First-principles data

[r2SCAN meta-GGA] Sr3Au2In7 (space group C2/m): ΔHf = -0.51 eV per atom
[r2SCAN meta-GGA] InGa₄AlSb₆ (space group #3): a = 6.209 Å, lattice parameter b = 6.207 Å, lattice constant c = 9.823 Å
[r2SCAN meta-GGA] pyrochlore-type In₂Si₂O₇, Nb-on-Si substitution, 1 of 8 replaced: a = 9.571 Å, average distance from the dopant site to its 6 nearest neighbors = 1.975 Å, per-atom volume change ΔV/V0 = 4.448 %
[r²SCAN+rVV10] Sc₂NiIn₂Sn₄ (space group #65): density of electronic states g(E) within roughly 0.2 eV on either side of the Fermi level = 0.499 states/eV per atom
[SOGGA] Sr₃ZnN (space group #221), neutral N-site vacancy, 35-atom simulation cell: density of electronic states g(E) within roughly 0.4 eV on either side of the Fermi level = 0.796 states/eV per atom
[rVV10] HfPt₂S₃Se₃ (space group #8), nanosheet, 2 layers thick: calculated Eg (direct) = 0.733 eV
[r2SCAN meta-GGA] ordered BaIn₃.₅Al₀.₅ (space group #115), neutral Ba-site vacancy, 30-atom cell, chemical potentials of the pure elements: ΔEf = 3.05 eV
[DFT (PBEsol)] MnNiSn (space group #194), (112̄0) surface plane, 6.5 Å thin film: density of electronic states g(E) within roughly 0.2 eV on either side of the Fermi level = 0.873 states/eV per atom, spin polarization ratio near the Fermi energy = -28.57 %, maximum atom-resolved spin moment = 3.518 μB
[SevenNet-l3i5 (machine-learned potential)] Sc₅FeZn₄ (space group #123): c11 = 112.0 GPa, c12 = 54.63 GPa, c13 = 69.42 GPa, c33 = 88.26 GPa, c44 = -74.29 GPa
[DFT (PBEsol)] PbSn₃Se₄ (space group #65): cell volume per atom = 26.8 Å³ per atom
[HSE06 hybrid DFT] LaCu2F6 (space group C2/m), (010) surface, 8.1 Å film: E_vac − E_VBM = 5.43 eV
[optB88-vdW] PdTl₂Cl₆ (space group #225): B0 = 23 GPa
[DFT (PBEsol)] TiTaW₂Mo₄ (space group #166): B0 = 262 GPa
[MS-PBEl] Au₄Si, (110) slab, around 8 angstroms thick, outermost gold swapped out for silver: electron work function = 3.78 eV
[DFT (PBEsol)] NdPdGe₂ (space group #63): maximum atom-resolved spin moment = 3.076 μB
[DFT (PBEsol)] 15R-SiC (space group R3m), O substituting for C (site 2 of 5), 1 in 35: calculated largest energy gap near the Fermi level = 1.702 eV, calculated E_gap (HOMO-LUMO) = 0.000 eV; vs expt.: undoped SiC (15R, R3m): band gap = 2.99 eV (indirect)
[HSE06 hybrid DFT] ErSeO3Cl (space group Pnma), (010) surface, 10.4 Å film: net spin moment = 0.50 μB/atom
[PET-OMat-S (machine-learned potential)] Sb₃Te₂ (space group #166) (remark: doubtful: it relaxed to a cell whose proportions differ from the given one's by over 8%): Voigt–Reuss–Hill shear modulus = 11.59 GPa, Hill Young's modulus EH = 31.53 GPa, c11 = 60.20 GPa, c12 = 24.52 GPa, c13 = 29.38 GPa, c33 = 52.29 GPa
[EV93] Ga₅AlP₃As₃ (space group #156), neutral As-site vacancy (site 1 of 3), 36-atom simulation cell (remark: doubtful): calculated largest energy gap near the Fermi level = 0.618 eV
[rVV10] ordered Sn₀.₅Ge₀.₅S₀.₁₂₅Se₀.₈₇₅ (space group #6), neutral Sn-site vacancy (site 2 of 3), 32-atom simulation cell: calculated E_gap (HOMO-LUMO) = 0.183 eV
[r2SCAN meta-GGA] Mg₂Pd₆B (space group #225): mass density = 8.854 g/cm^3, nearest-neighbor distance averaged over all atoms = 2.241 Å, a = 8.060 Å, mean nearest-neighbour (NN) separation for palladium = 2.067 Å
[r²SCAN+rVV10] TiTa3Nb2C3 (space group P3m1), neutral Ta vacancy (site 1 of 3), 36-atom cell, from the pure elements (remark: doubtful: it includes the strain energy of another functional's geometry): ΔEf = 6.16 eV
[vdW-DF2] V4W5 (space group I4/mmm), neutral W-on-V antisite, 27-atom cell, W-rich (remark: doubtful: it includes the strain energy of another functional's geometry): ΔEf = 0.28 eV
[MACE-MPA-0 (machine-learned potential)] Al₃GaBP₅ (space group #8): vL (polycrystal) = 7.372 km s⁻¹, shear sound speed (polycrystalline) = 4.005 km s⁻¹, elastic-constant Debye temperature TD = 499.4 K
[HSE06 hybrid DFT] Zr3Ir2PdAl3 (space group P-62m) (remark: doubtful: it includes the strain energy of another functional's geometry): ΔHf = -1.04 eV per atom
[WC] ordered Mg₀.₂₅Zn₀.₇₅S₀.₅Se₀.₅ (space group #6): reciprocal of the direction-averaged inverse hole effective mass = 0.441 m₀
[HSE06 hybrid DFT] Si₇C₅ (space group #6), neutral Li at an interstitial site, 24-atom simulation cell: density of electronic states g(E) within roughly 0.4 eV on either side of the Fermi level = 0.104 states/eV per atom
[DFT-LDA] AgHgF₆ (space group #2), neutral F-site vacancy (site 2 of 3), 32-atom simulation cell (remark: doubtful: the average over energy may be far from the value at the Fermi level itself, and can even change the other way): density of electronic states g(E) within roughly 0.4 eV on either side of the Fermi level = 0.311 states/eV per atom
[r2SCAN meta-GGA] Ba₂MgAg₂ (space group #127), neutral native Ag interstitial, 30-atom simulation cell: displacement d_max of the most displaced host atom = 0.307 Å
[DFT (PBEsol)] NaBi₂TaO₆ (space group #146), neutral O-site vacancy (2-fold site), 40-atom cell, chemical potentials of the pure elements: ΔEf = 4.83 eV
[HSE06 hybrid DFT] InSnSb (space group P3m1), (11-20) surface, 8.6 Å film: calculated VBM–CBM gap = 0.00 eV
[WC] CaCoGa₄ (space group #11), Al-on-Co substitution, 1 of 4 replaced: density of electronic states g(E) within roughly 0.4 eV on either side of the Fermi level = 0.424 states/eV per atom